At the DFT (r2SCAN) level, Li on Al's site next to Li on Al's site in wurtzite AlN in P63mc (remark: Li_Al–Li_Al(-4) may not be converged; Li_Al–Li_Al can rearrange into a lower defect) shows a complex binding energy for (Li(Al)–Li(Al))[4-] from Li(Al)[2-] + Li(Al)[2-] (energy cost of separating the pair) of -2.32 eV.